Computed values

compound	space group	case	theory	density of states within about 0.2 eV of the Fermi level [states/eV per atom]
Ag1 Ba1 Pd1 Zn1 (11-20) surface	R3m	11.2 Å film	PBEsol	0.483